DFT results

According to PBE+U, triclinic Cr3NbO7 (space group P-1) has a formation energy of -2.33 eV per atom.
According to r2SCAN meta-GGA, orthorhombic Y2Ni8GaAl (space group Cmmm) (remark: doubtful: it includes the strain energy of another functional's geometry) has a formation energy of -0.48 eV per atom.